DFT (r2SCAN) run on LiBiCuO3 [P-1] finished: me* = 4.30 m₀
r2SCAN+rVV10 run on K3NaMgCl6 [R-3c, #167] finished: me* = 0.43 m₀
r2SCAN+rVV10 run on K3LuP2 [Ibam] finished: me* = 0.42 m₀
r2SCAN+U run on Ca2FeReO6 [P21/c] finished: me* = 3.00 m₀
DFT (r2SCAN) run on SrCu(SeO4)2 [P-1, #2] finished: me* = 44.00 m₀
r2SCAN+rVV10 run on alpha-C2H2O4 finished: me* = 2.00 m₀
DFT (r2SCAN) run on NdB3O6 [C2/c] finished: me* = 2.50 m₀
DFT (r2SCAN) run on AgSnTeO6 [C2/c, #15] finished: me* = 3.20 m₀
r2SCAN+rVV10 run on Rb3Tm2ScTe6 [C2/m] finished: me* = 0.60 m₀
DFT (r2SCAN) run on AgNpO2(SeO3) [P21/c] finished: me* = 38.00 m₀
DFT (r2SCAN) run on UP2O8I [C2/m, #12] finished: me* = 4.60 m₀
r2SCAN+rVV10 run on Tl3TaSe2S2 [Fmm2, #42] finished: me* = 0.88 m₀
DFT (r2SCAN) run on BaBi2Al4O12 [I4/m] finished: me* = 0.56 m₀
r2SCAN+rVV10 run on Cs2BaNpSe4 [P2/m] finished: me* = 7.20 m₀
r2SCAN+rVV10 run on RbBrCl [I4/mmm, #139] finished: me* = 1.50 m₀
r2SCAN+rVV10 run on Ag2InAsTe4 [I-4, #82] finished: me* = 0.37 m₀
DFT (r2SCAN) run on LaPr2SmO4Se3 [Amm2, #38] finished: me* = 0.31 m₀
DFT (r2SCAN) run on BiTa(P2O7)2 [P2_1/c, #14] finished: me* = 1.30 m₀
DFT (r2SCAN) run on RbVO2(HPO4) [Pbca, #61] finished: me* = 5.00 m₀
DFT (r2SCAN) run on LiIO3 [Pna2_1, #33] finished: me* = 1.40 m₀
r2SCAN+U run on Sr4Fe3O10 [P-1] finished: me* = 1.30 m₀
r2SCAN+rVV10 run on ReTcS4 [P-1] finished: me* = 1.10 m₀
r2SCAN+rVV10 run on C38H34N6 [P-1, #2] finished: me* = 1.40 m₀
DFT (r2SCAN) run on LaY3O6 [Ia-3, #206] finished: me* = 0.59 m₀
DFT (r2SCAN) run on Rb3Cd2SnF9 [P-3m1, #164] finished: me* = 0.52 m₀
DFT (r2SCAN) run on Ba5Ga6H2 [P-3c1, #165] finished: me* = 1.10 m₀
r2SCAN+rVV10 run on HgGeS3 [P-1, #2] finished: me* = 0.81 m₀
r2SCAN+rVV10 run on PbC2O4 [P-1, #2] finished: me* = 2.20 m₀
DFT (r2SCAN) run on Na2PuGeS4 [P2/m] finished: me* = 31.00 m₀
r2SCAN+rVV10 run on KNa2CeCl8 [P2/m, #10] finished: me* = 0.54 m₀
r2SCAN+U run on Mn2O(PO4) [P-1] finished: me* = 9.70 m₀
r2SCAN+rVV10 run on K5PdO2I [P4/mmm, #123] finished: me* = 0.95 m₀